Simulation summary

| compound | system | theory | remark | specific resistance added to the clean boundary's [fΩ m²] | specific resistance [fΩ m²] | mean electron reflection probability [%] | Landauer conductance per area [×10¹⁵ S/m²] |
|---|---|---|---|---|---|---|---|
| C impurity in the coherent twin boundary (Σ3 [1-10](111) symmetric tilt) of FCC Ir | interstitial occupancy, solute areal density of 1.3×10¹⁴ cm⁻² | PBEsol + Landauer transport | the same calculation in r2SCAN missed its lab check on pure metals' clean boundaries; the solute hardly binds there; the solute's site lies off the boundary plane; may not be converged | 0.0364 | 0.133 | 20.3 | 1.527 |